Compound; Functional; d_min(adatom–V) at the saddle point of the lowest-energy hopping path [angstrom]; Adatom height at the transition state of the easiest hop, relative to the clean surface's outermost atom [angstrom]; Bader charge at the transition state of the lowest-barrier hop [e]; Magnitude of the adatom's Hirshfeld spin moment at the transition state of the lowest-barrier hop [μB]
a single Ir adatom on V(110); DFT (PBEsol); 2.26; 1.71; -1.03; 0.00